DFT results

When WCa2SrO6 (space group R-3) is calculated with r2SCAN shifted to the HSE06 gap, the onset of direct absorption at 1 per μm is 4.97 eV, the calculated onset above band gap is 0.22 eV, the onset of direct absorption at 10 per μm is 5.05 eV, the direct absorption at 589 nm is 0.00 per μm and the efficiency of an ideal solar cell 0.5 μm thick by direct absorption is 0.0 %.